Simulation summary

Q: What does HSE06+D3(BJ) give for the point defect Na(Te) in beta-GaTe (1 in every 16 substituted) (remark: doubtful: it includes the strain energy of another functional's geometry)?
A: The substitutional energy is 1.8 eV.

Task: estimate the AM05 result for the point defect C(N) in V3PtN (Pm-3m) (1 in every 7 substituted).
Answer: density of electronic states g(E) within roughly 0.4 eV on either side of the Fermi level 0.926 states/eV per atom

Task: estimate the HSE12 result for Ce substituting for Nb in Nb (Im-3m) (1 in 32).
Answer: density of electronic states g(E) within roughly 0.4 eV on either side of the Fermi level 1.045 states/eV per atom

Q: What does r2SCAN give for the point defect Ag(Mg) (6-fold site) in CaMg4Rh (Pmma) (1 in every 16 substituted)?
A: The density of electronic states g(E) within roughly 0.4 eV on either side of the Fermi level is 0.480 states/eV per atom.

Task: estimate the LDA result for CaAg2GeSi (I4mm).
Answer: density of electronic states g(E) within roughly 0.2 eV on either side of the Fermi level 0.278 states/eV per atom

Task: estimate the PBEsol result for ordered Mg0.2Hg0.4Zn0.4Te (R3m).
Answer: formation energy per atom -0.4 eV per atom

Q: What does r2SCAN give for a neutral Ga-on-Ca antisite in CaPt2Ga2 (P4/nmm) (30-atom cell)?
A: The density of electronic states g(E) within roughly 0.4 eV on either side of the Fermi level is 0.362 states/eV per atom.

Q: What does TPSS give for CrFe2Al (F-43m)?
A: The magnetization M is 1.6 μ_B/atom.
Experiment gives CrFe2Al (L2_1, Fm-3m) a saturation moment per atom of 0.417 μB.

Task: estimate the HSE06 result for the (10-10) surface of KCoCl3 (P63/mmc) (17.7 Å film) (remark: doubtful: the reference from which the result counts may be unsound).
Answer: surface energy per unit area 0.0 J m-2

Task: estimate the AM05 result for the point defect V(Si)[0] (site 5 of 5) in ordered RuGe0.125Si0.875 (P4/mmm) (32-atom simulation cell).
Answer: density of electronic states g(E) within roughly 0.4 eV on either side of the Fermi level 0.304 states/eV per atom

Task: estimate the HSE06 result for the (001) surface plane of MgSnGe2O6 (C2/c) (8.0 Å thick film).
Answer: electron affinity 3.2 eV

Task: estimate the r2SCAN result for Li3Au8 (C2/m).
Answer: volume per atom 16 A^3/atom

Q: What does HSE06 give for the (010) surface plane of Y3Sc2AlN6 (C2/m) (9.8 Å thick film)?
A: The computed band gap Eg is 1.9 eV.

Q: What does MGGAC give for ordered AgCl0.5Br0.5 (Fmm2)?
A: The computed band gap Eg is 2.1 eV.

Task: estimate the LDA result for a (110) slab of CoPtCuAl5 (~8 Å thick).
Answer: magnetization M 0.0 μ_B/atom

Task: estimate the optB86b-vdW result for CuSiO3 (Pmma) (remark: not the ground state).
Answer: largest local spin magnetic moment μ_spin 0.638 μ_B